Simulation summary

Q: What does DFT-HSE06 give for monoclinic TlBSe2S [#9]?
A: The computed band gap E_g is 1.64 eV.

Q: What does HSEsol give for Na3As [P63/mmc]?
A: The computed band gap E_g is 0.74 eV.

Task: estimate the DFT-HSE06 result for tetragonal ordered In0.5Al0.5Sb [#122].
Answer: computed band gap E_g 1.24 eV

Q: What does DFT-HSE06 give for tetragonal BaMgSi2O6 [#87]?
A: The computed band gap E_g is 5.26 eV.